DFT results

1. cluster of 4 Al atoms on adsorbate-free Si(100) in the p(2×2) buckled-dimer reconstruction, lowest-energy 3D or upright configuration: r2SCAN+rVV10 shortest Al-Al distance in the cluster 2.57 Å, d_min to surface Si 2.45 Å, Hirshfeld-partitioned net spin moment on the supported cluster 0.0 Bohr magnetons, binding energy of the cluster to the surface, relative to the free cluster in the same frozen geometry (positive if bound) 7.91 eV
2. a 6-atom Al cluster on bare TiN(100), lowest heaped or upright form: r2SCAN+rVV10 shortest Al-Al distance in the cluster 2.57 Å, d_min to surface N 1.95 Å, Hirshfeld-partitioned net spin moment on the supported cluster 0.0 Bohr magnetons, binding energy of the cluster to the surface, relative to the free cluster in the same frozen geometry (positive if bound) 9.48 eV